With DFT-r2SCAN, we obtain for wurtzite AlAs (10-10) in P63mc (3.5 Å film) a CBM depth below vacuum of 2.98 eV. Measurements on AlAs (F-43m) find an electron affinity of 3.5 eV (300 K).
With r2SCAN+rVV10, we obtain for monoclinic HfGe5N4O6 in Cm a cell volume per atom of 11.1 Å³ per atom.
Calculations on trigonal ordered InP0.5Sb0.5 (11-20) in P3m1 (4.4 Å film) with DFT-PBEsol yield a CBM depth below vacuum of 3.68 eV.
Calculations on monoclinic Hf3S5Se in Cm with r2SCAN+D3(BJ) yield an E_f of -1.83 eV atom⁻¹.
With DFT-PBE, we obtain for trigonal HgSbAsO6 in P312 (remark: doubtful) a static k value of 14.9.
With vdW-DF, we obtain for NiAgAl2 in C2/m a theoretical band gap Eg of 0.00 eV.
With DFT-PBEsol, we obtain for rhombohedral ordered Mg0.5Cd0.5SnO3 in R3 an elastic stiffness constant C13 of 84.45 GPa, an elastic stiffness constant C33 of 186.6 GPa and an elastic stiffness constant C44 of 48.90 GPa.
Calculations on orthorhombic ordered Sn0.25Ge0.25Si0.5O2 in Immm with MACE-MPA-0+D3(BJ) (machine-learned potential) yield a bulk modulus B0 of 246 GPa.
Calculations on orthorhombic AuCoFe2 (110) in Pmmm (6.5 Å film) with DFT (LDA) yield a DOS within ~0.2 eV of EF of 1.090 states/eV per atom and a largest atomic spin magnetic moment of 2.812 μB.
With WC, we obtain for copper substituting for nickel (Cu(Ni)) (next to 7 Fe and 5 Ni) in orthorhombic FeNi in Fmmm (25% Cu) a DOS within ~0.4 eV of EF of 0.802 states/eV per atom, a spin polarization P close to the Fermi level of -46.68 %, a total spin magnetic moment of the cell of 12.19 μB and a largest atomic spin magnetic moment of 2.673 μB.
With DFT-PBE, we obtain for neutral hydrogen at an interstitial site (H(i)) in tetragonal VF2 in P42/mnm (24-atom cell) a total spin magnetic moment of the cell of 23 μB and a largest atomic spin magnetic moment of 2.687 μB.
With DFT-r2SCAN, we obtain for a (100) film of IrCoGeSi (about 14 Å thick (on the ordered crystal's own axes), with Ti for the outermost Ge) a DOS within ~0.2 eV of EF of 0.448 states/eV per atom.
Calculations on orthorhombic ordered ZnS0.5Se0.5 in Pmc21 with DFT-PBE yield a lattice constant a of 3.949 Å, a lattice parameter b of 6.839 Å, a unit-cell edge length c of 6.476 Å, a ρ of 4.591 g cm⁻³, a mean distance to the closest neighbouring atom of 2.393 Å and a separation of the closest pair of atoms of 2.363 Å.
With DFT-PBE, we obtain for LiOH in P4/nmm a theoretical band gap Eg of 4.41 eV.
Calculations on a neutral As-on-Mg antisite (site 1 of 7) in Mg10InAs in Amm2 (36-atom cell, from the pure elements) with DFT-PBE (remark: doubtful: it includes the strain energy of another functional's geometry) yield a ΔEf of -0.57 eV.
Calculations on rhombohedral AlBP2 in R3m with DFT-PBE yield a cell volume per atom of 16.2 Å³ per atom.
With PBE+D3(BJ)+SOC, we obtain for B3 MgSe (110) (6.3 Å film) a CBM depth below vacuum of 3.28 eV.
With PBE0@PBE, we obtain for rhombohedral ordered Na0.6K0.4F in R-3m a theoretical largest spacing between adjacent energy levels near the Fermi level of 9.151 eV and a theoretical highest occupied to lowest unoccupied eigenvalue gap of 9.151 eV.
With MEAM (force field), we obtain for CoCu5 in P2/m a G_VRH of 55.37 GPa, a Young's modulus (Voigt–Reuss–Hill average) of 148.5 GPa, a polycrystalline Poisson's ratio ν (Hill average) of 0.341, a longitudinal acoustic velocity (polycrystalline average) of 5.090 km/s, a transverse sound velocity vt of the polycrystalline aggregate of 2.500 km/s and a Debye characteristic temperature from elastic data of 367.5 K.
With DFT (LDA), we obtain for B1 ScN (110) (6.4 Å film) a CBM depth below vacuum of 2.99 eV.
Calculations on δ-Ni2Al3 in P-3m1 with DFT-PBE yield a DOS within ~0.4 eV of EF of 0.298 states/eV per atom.
With HSE06@PBE, we obtain for a (100)-oriented film of ZrO2 (about 9 Å thick) a CBM depth below vacuum of 1.38 eV.
With r2SCAN+rVV10, we obtain for a neutral Sb interstitial in Na2Ti2Sb2O in I4/mmm (35-atom cell) a DOS within ~0.4 eV of EF of 0.401 states/eV per atom.
Calculations on trigonal ordered In0.5Ga0.5N (11-20) in P3m1 (8.4 Å film) with DFT-PBEsol yield a mean distance to the closest neighbouring atom of 1.957 Å, an extent of the slab's atomic coordinates along the surface normal of 7.046 Å and a separation of the closest pair of atoms of 1.849 Å.
Calculations on the (110) surface of LaBi2 in Cmce (4.6 Å film) with vdW-DF-cx (remark: doubtful) yield a work function Φ of 3.92 eV.
With DFT-PBEsol, we obtain for cadmium substituting for gallium (Cd(Ga)) (3-fold site) in rhombohedral Ga2CS in R3m (1 in 14) (remark: doubtful: the moment doesn't fit the electron count, so bands are partly filled on this k-mesh) a total spin magnetic moment of the cell of 0.552 μB and a largest atomic spin magnetic moment of 0.055 μB.
With WC, we obtain for tetragonal InYN2 (001) in I41/amd (4.6 Å film) (remark: doubtful: it includes the strain energy of another functional's geometry) an E_surf of 1.08 J/m^2.
With GW (G₀W₀@PBE), we obtain for monoclinic In2AlBN4 in Cm a theoretical band gap Eg of 1.17 eV.
Calculations on the (11-20) surface of MgNiO2 in R-3m (7.5 Å film) with DFT-PBE (remark: doubtful) yield a theoretical band gap Eg of 0.00 eV.
Calculations on rhombohedral ordered In0.5Al1.5O3 in R3 with MACE-MPA-0+D3(BJ) (machine-learned potential) yield a bulk modulus B0 of 212 GPa.
With DFT-PBEsol, we obtain for a neutral titanium self-interstitial (Ti(i)) in orthorhombic ordered Hf0.25Ti0.75O2 in C222 (36-atom cell) a maximum change in position of a host atom of 0.507 Å.
Calculations on tetragonal SiS2 (110) (14.0 Å film) with MS2 yield an IP of 7.01 eV.